At the DFT (PBEsol) level, the band of the Ru-C stretch of CH bonded to two C and Ru (one mode per cell) at the reacting site before the step O-Ru(C5H5)* + HCOOH → O-Ru(O2CH)* + CpH (earlier: RuCp2 binds at O-H and loses Cp as CpH) on α-cristobalite SiO2(101) with 4.9 single silanols per nm² (1.6 nm² cell) (remark: not checked against measurements; less sure, as it couples to atoms that were held) shows an out-of-plane IR intensity per cell of 0.6 km/mol.

According to r2SCAN+rVV10, the band of the antisymmetric Si-C stretch of C bonded to four Si (the higher in wavenumber of 2 such; one mode per cell) at the reacting site after the step Si2H6(g) → Si2H5* + H* (at the two atoms of one dimer (bare Si and bare C)) on pristine Si(001)(2×1) (slab model with a cell area of 2.4 nm²) (remark: not checked against measurements; the product may have lower forms; less sure, as it couples to atoms that were held) has an out-of-plane IR intensity per cell of 0.0 km/mol.

At the r2SCAN+rVV10 level, the band of the symmetric N-C stretch of CH3 bonded to N (the lower in wavenumber of 2 such; one mode per cell) at the reacting site after the step N-H* + Hf(NMe2)4 → N-Hf(NMe2)3* + HNMe2 on a-Si3N4 with NH2 and NH surface densities of 4.3 and 4.3 nm⁻² (slab model with a cell area of 1.2 nm²) (remark: not checked against measurements; one small patch, and a learned potential made the glass; the product may have lower forms) shows an out-of-plane IR intensity per cell of 2.7 km/mol.